At the DFT (PBE) level, ordered Cd₀.₅Mg₀.₅S₀.₅Se₀.₅ [P3m1] shows a C33 of 79.56 GPa, a C44 of 14.47 GPa, a Poisson's ratio νH in the Hill approximation of 0.348, a polycrystalline longitudinal sound velocity of 4.268 km s⁻¹, an aggregate shear-wave velocity VS of 2.062 km s⁻¹ and a Debye temperature from elastic constants of 231.9 K.